{"compound": "Ru8Nb4TaTi3", "space_group": "No. 99", "method": "LDA (VWN)", "density of states within about 0.4 eV of the Fermi energy [states/eV per atom]": 0.780}
{"compound": "B5AlSb6", "space_group": "No. 156", "method": "DFT (PBE)", "density of states within about 0.4 eV of the Fermi energy [states/eV per atom]": 0.102}
{"compound": "MoS3", "space_group": "No. 74", "method": "DFT (PBEsol)", "density of states within about 0.4 eV of the Fermi energy [states/eV per atom]": 0.630}
{"compound": "Mo3WTa4N8", "space_group": "No. 12", "system": "(010) in-plane biaxial strain of +0.75%", "method": "DFT (PBEsol)", "density of states within about 0.4 eV of the Fermi energy [states/eV per atom]": 0.404, "E_strained − E_unstrained [meV/atom]": 2.498, "⟨σ∥⟩ (tension positive) [GPa]": 5.191}
{"compound": "Ni9Fe2Mn", "space_group": "No. 65", "system": "(001)-plane biaxial strain: +1.6%, cell clamped out of plane", "method": "BLYP", "density of states within about 0.4 eV of the Fermi energy [states/eV per atom]": 0.771, "spin polarization near the Fermi level [%]": -42.94, "largest single-site spin moment (m_max) [Bohr magnetons]": 3.200}
{"compound": "TiV2NbO8", "space_group": "Immm", "method": "optB88-vdW", "density of states within about 0.4 eV of the Fermi energy [states/eV per atom]": 0.469, "spin polarization near the Fermi level [%]": 90.95, "largest single-site spin moment (m_max) [Bohr magnetons]": 1.307}
{"compound": "Sn2CdSe2Te", "space_group": "No. 5", "system": "C2 ordering, 50% unlike pairs", "method": "SCAN", "density of states within about 0.4 eV of the Fermi energy [states/eV per atom]": 0.125}
{"compound": "CuZn5O6", "space_group": "P-4m2", "method": "DFT (PBEsol)", "density of states within about 0.4 eV of the Fermi energy [states/eV per atom]": 0.238, "spin polarization near the Fermi level [%]": -54.15, "largest single-site spin moment (m_max) [Bohr magnetons]": 0.547}